DFT results

W5Ti3 (R32) by r2SCAN meta-GGA (remark: without LO-TO splitting) -> highest zone-center phonon frequency 322 cm-1
B1 yttrium antimonide by GGA-PBE (remark: without LO-TO splitting) -> highest zone-center phonon frequency 158 cm-1
AlRu<sub>2</sub>Nb (Fm-3m) by PET-OMAD-S (machine-learned potential) (remark: without LO-TO splitting) -> highest zone-center phonon frequency 306 cm-1
B1 niobium carbide, at 5 gigapascals by GGA-PBEsol (remark: without LO-TO splitting) -> highest zone-center phonon frequency 558 cm-1; vs experiment: NbC (Fm-3m) at ambient pressure: zone-centre TO phonon = 567 cm⁻¹ (zone-centre optical mode, TO and LO not distinguished)
L10 CdPd by GGA-PBEsol (remark: without LO-TO splitting) -> highest zone-center phonon frequency 186 cm-1
CsCl-type AgLi by PET-OMAD-S (machine-learned potential) (remark: without LO-TO splitting) -> highest zone-center phonon frequency 338 cm-1
ordered Hf<sub>0.5</sub>Ti<sub>0.5</sub>N (P-6m2), using the HfZrN<sub>2</sub> cell parameters by PET-OMAD-S (machine-learned potential) (remark: without LO-TO splitting) -> highest zone-center phonon frequency 584 cm-1
GaBP<sub>2</sub> (R3m) by PBE+D3(BJ) (remark: without LO-TO splitting) -> highest zone-center phonon frequency 728 cm-1
InI (Cmcm), at 1 GPa by PET-OMAD-S (machine-learned potential) (remark: without LO-TO splitting) -> highest zone-center phonon frequency 98 cm-1
CaF2-type Ga<sub>2</sub>Pt by GGA-PBEsol (remark: without LO-TO splitting) -> highest zone-center phonon frequency 170 cm-1
Cu<sub>2</sub>SrSe<sub>2</sub> (I4/mmm) by PET-OMAD-S (machine-learned potential) (remark: without LO-TO splitting) -> highest zone-center phonon frequency 180 cm-1
γ-titanium aluminide (P4/mmm), +3% (001) biaxial strain by r2SCAN meta-GGA (remark: without LO-TO splitting) -> highest zone-center phonon frequency 313 cm-1
Zr<sub>2</sub>HfN<sub>3</sub> (P-3m1) by r2SCAN meta-GGA (remark: without LO-TO splitting) -> highest zone-center phonon frequency 519 cm-1
α-Ti (P63/mmc) by DFT-LDA (remark: without LO-TO splitting) -> highest zone-center phonon frequency 219 cm-1
TaNbP2 (P-6m2) by MACE-MPA-0 (machine-learned potential) (remark: without LO-TO splitting) -> highest zone-center phonon frequency 250 cm-1
PdWSi (F-43m) by r2SCAN meta-GGA (remark: without LO-TO splitting) -> highest zone-center phonon frequency 251 cm-1